Computed values

amorphous Al2O3 surface at a coverage of 7.2 OH per nm², surface Al atom (bonded to 3 O, and to S of the adsorbate; 1.7 Å below the adsorbate-free surface's top heavy atom) beside reacted atomic S (turned into HOS (with OH from the slab, on Al)), coverage 0.90 per nm² / r²SCAN ΔSCF on r²SCAN+rVV10 geometries (remark: its lab check passed, but had no case like this; one small patch, and a learned potential made the glass; the surface is metastable, as it has a lower form; other products may be lower) / Al 2p3/2 CLS relative to the substrate component 0.44 eV / initial-state Al 2p3/2 chemical shift referenced to the substrate signal 0.43 eV / Al 2p3/2 core-level shift from the substrate line (final-state part only) 0.01 eV
clean NiAl(110) surface, surface Al atom (bonded to 6 Ni and 2 Al, and to Cl of the adsorbate; 0.2 Å above the adsorbate-free surface's top heavy atom; one of 2 alike) beside intact adsorbed AlCl3, coverage 1.08 per nm² / PBEsol ΔSCF on r²SCAN+rVV10 geometries (remark: its lab check passed, but had no case like this) / Al 2p3/2 CLS relative to the substrate component 0.45 eV
clean RuAl(110) surface, surface Al atom (bonded to 6 Ru and 3 Al, and to O of the adsorbate; 0.1 Å above the adsorbate-free surface's top heavy atom) beside reacted MoOCl4 (split into Cl3MoO (on Al and Ru) and Cl (on Al and Ru)), coverage 1.00 per nm² / PBEsol ΔSCF on r²SCAN+rVV10 geometries (remark: its lab check passed, but had no case like this; other products may be lower) / Al 2p3/2 CLS relative to the substrate component 0.54 eV
α-cristobalite SiO2(101) with 4.9 single silanols per nm², Al atom (bonded to 4 Cl) of intact adsorbed Al2Cl6, coverage 0.61 per nm² / HSE06 ΔSCF on r²SCAN+rVV10 geometries (remark: not checked against measurements; partly dissociated, with a bond stretched by over 18%; at best metastable, as a reacted form is lower) / Al 2p3/2 BE shift from Al with 4 bonded Cl neighbors in Al2Cl6 vapor -1.40 eV
clean AlN(10-10) surface, surface Al atom (bonded to 3 N, and to Cl of the adsorbate; level with the adsorbate-free surface's top heavy atom) beside reacted MoO2Cl2 (split into ClMoO2 (on Al and N) and Cl (on Al)), coverage 1.08 per nm² / PBEsol ΔSCF on r²SCAN+rVV10 geometries (remark: its lab check passed, but had no case like this; other products may be lower) / Al 2p3/2 CLS relative to the substrate component 0.68 eV